First-principles data

Calculations on the point defect Te_As (site 1 of 2) in ordered LaAs0.8Sb0.2 (Immm) (1 in 12) with r2SCAN+SOC yield a density of electronic states g(E) within roughly 0.4 eV on either side of the Fermi level of 0.145 states/eV per atom.
With PBEsol, we obtain for the neutral point defect C_i in Hf4Nb2C3N3 (P2/m) (24-atom cell) a density of electronic states g(E) within roughly 0.4 eV on either side of the Fermi level of 0.284 states/eV per atom.
With HSE06, we obtain for the neutral point defect Ba_i in BaAlGe (P63/mmc) (48-atom cell) a density of electronic states g(E) within roughly 0.4 eV on either side of the Fermi level of 0.344 states/eV per atom.
With TM, we obtain for Ca2Mg3Ga (R-3m) a density of electronic states g(E) within roughly 0.4 eV on either side of the Fermi level of 0.614 states/eV per atom.
Calculations on a neutral Ca vacancy (site 1 of 4) in Ca6RhPt (Amm2) (24-atom cell) with r2SCAN+SOC yield a density of electronic states g(E) within roughly 0.4 eV on either side of the Fermi level of 0.575 states/eV per atom.
With HSE12, we obtain for In substituting for Au in Au (Fm-3m) (1 in 27) (remark: doubtful) a density of electronic states g(E) within roughly 0.4 eV on either side of the Fermi level of 0.184 states/eV per atom.
With HSE06, we obtain for the neutral point defect Ru_Ag in Ru6IrAg (P4/mmm) (32-atom cell) a density of electronic states g(E) within roughly 0.4 eV on either side of the Fermi level of 0.841 states/eV per atom.
Calculations on MgNbPt2 (P4/mmm) with r2SCAN+SOC yield a density of electronic states g(E) within roughly 0.4 eV on either side of the Fermi level of 0.405 states/eV per atom.
With r2SCAN, we obtain for the point defect S_O in La5B2N4O2 (P-1) (1 in 4) a density of electronic states g(E) within roughly 0.4 eV on either side of the Fermi level of 0.244 states/eV per atom.
With HSE06, we obtain for the point defect Au_Pt (site 1 of 3) in Yb3Pt4 (R-3) (1 in 16) a density of electronic states g(E) within roughly 0.4 eV on either side of the Fermi level of 1.360 states/eV per atom.
With HSE06, we obtain for the point defect Co_In in PtIn2 (Fm-3m) (1 in 16) a density of electronic states g(E) within roughly 0.4 eV on either side of the Fermi level of 0.342 states/eV per atom, a spin polarisation of the electronic states near the Fermi level of 0.34 %, a M_tot per cell of 2.306 μ_B and a maximum local spin moment of 2.214 μ_B.
With PBEsol, we obtain for Al substituting for Ge in Sc8Ge3BiTe4 (R-3m) (1 in 6) a density of electronic states g(E) within roughly 0.4 eV on either side of the Fermi level of 0.336 states/eV per atom.
With r2SCAN+SOC, we obtain for Y2ZnAl (Fm-3m) a density of electronic states g(E) within roughly 0.4 eV on either side of the Fermi level of 0.568 states/eV per atom.
Calculations on ordered Mo0.5W0.5Ru2Ni2 (Amm2) with PBEsol yield a density of electronic states g(E) within roughly 0.4 eV on either side of the Fermi level of 1.224 states/eV per atom, a modulus of rigidity (Hill average) of 117.2 GPa, a polycrystalline Young's modulus (Hill) of 309.0 GPa, a Γ-point frequency of the computational cell's topmost phonon branch of 254.9 cm-1, a mixing energy relative to MoRu2Ni2 and WRu2Ni2 in the I4mm structure of -0.990 meV/atom and a Poisson's ratio (Hill) of 0.319.
Calculations on a neutral H interstitial in Al4NAs3 (C2) (48-atom cell) with HLE17 yield a density of electronic states g(E) within roughly 0.4 eV on either side of the Fermi level of 0.158 states/eV per atom.
Calculations on the point defect Mn_Fe in Ti2FeAl3 (P63/mmc) (25% Mn) with LDA (VWN) yield a density of electronic states g(E) within roughly 0.4 eV on either side of the Fermi level of 1.024 states/eV per atom and a maximum local spin moment of 0.002 μ_B.
With LDA, we obtain for Lu2Sc2CS3 (Cmmm) a density of electronic states g(E) within roughly 0.4 eV on either side of the Fermi level of 0.310 states/eV per atom.
With PBEsol, we obtain for the neutral point defect Vac_Au in Ni3Au2CuSn6 (P-3m1) (36-atom cell) a density of electronic states g(E) within roughly 0.4 eV on either side of the Fermi level of 0.453 states/eV per atom.
With r2SCAN, we obtain for the point defect Ag_Pd in B2 ScPd (12.5% Ag) (remark: doubtful) a density of electronic states g(E) within roughly 0.4 eV on either side of the Fermi level of 0.643 states/eV per atom.
Calculations on B2 RhIn with mBEEF yield a density of electronic states g(E) within roughly 0.4 eV on either side of the Fermi level of 0.498 states/eV per atom.
Calculations on the neutral point defect Co_Al (next to 6 Al, 4 Cu and 1 Rh) in RhCoCu2Al6 (P3m1) (30-atom cell) with OFR2 yield a density of electronic states g(E) within roughly 0.4 eV on either side of the Fermi level of 0.429 states/eV per atom, a spin polarisation of the electronic states near the Fermi level of -6.22 %, a M_tot per cell of 1.857 μ_B and a maximum local spin moment of 1.666 μ_B.
Calculations on the point defect Zr_Ti in titanium(II) sulfide (TiS) (P-6m2) (1 in 18) with r2SCAN yield a density of electronic states g(E) within roughly 0.4 eV on either side of the Fermi level of 0.271 states/eV per atom.
With r2SCAN, we obtain for Cu5AgAl9 (C2) a density of electronic states g(E) within roughly 0.4 eV on either side of the Fermi level of 0.291 states/eV per atom and a mixing energy relative to Ag2Al3 and Cu2Al3 in the Immm structure of 12.81 meV/atom.
With PBEsol, we obtain for a neutral Pd vacancy in Y3Pd2Si3 (P21/m) (32-atom cell) a density of electronic states g(E) within roughly 0.4 eV on either side of the Fermi level of 0.513 states/eV per atom.